Compound, Symmetry, Case, Functional, Remark, Theoretical band gap [eV]
AlAg, "Pm, no. 6", -, N12, -, 0.00
ordered Zn0.25Hg0.75Te, "Amm2, no. 38", -, HSE, -, 0.38
SrH4O2Cl2, "C2/m, no. 12", -, HSE, doubtful: it relaxed to a cell whose proportions differ from the given one's by over 8%, 6.80
PtTi2, "C2/m, no. 12", -, r²SCAN+SOC, -, 0.00
SrLiNaSiO4, "I-4, no. 82", "(001) biaxial strain, ε = -1%", vdW-DF2, -, 4.44
ZnNiLa2, "Amm2, no. 38", under an applied pressure of 3 GPa, HSE, -, 0.00
YTlSSe, P-6m2, -2.4% uniaxial strain along [0001], HSE, -, 1.77
SnB2O3Br2, "P31m, no. 157", -, LDA, -, 0.31
Ni2Te, "Cmcm, no. 63", "(010) biaxial strain, ε = +1.5%", HSE, -, 0.00
ZrTiMo2N2, Pm, -, r²SCAN-L, -, 0.00
BiSbSTe2, "Cm, no. 8", uniaxial strain ε = -2% along [010], HSE06+D3(BJ), -, 0.86
AuRb2Br, "R3m, no. 160", lattice fixed to that of Rb2AuI, HSE, -, 3.09